Computed values

DFT-r2SCAN run on AlCo2Pr2 (Immm) finished: PDOS(E_F) of praseodymium 5d orbitals per eV per atom of Pr = 0.58, PDOS(E_F) of cobalt 3d orbitals per eV per atom of Co = 0.45, PDOS(E_F) of aluminum 3p orbitals per eV per atom of Al = 0.46
r²SCAN + SOC run on AgNa2CsCl4 (Cmcm) finished: VB spin splitting = 0.00 meV, valence-band linear Rashba/Dresselhaus spin-splitting coefficient = 0.00 eV Å, spin splitting Δ_CB = 0.00 meV, CB spin-splitting coefficient α = 0.00 eV Å